First-principles data

We ran PBE+D3(BJ) on GeSiO₄ (P2₁, monoclinic) and found that its calculated Eg^dir is 4.411 eV.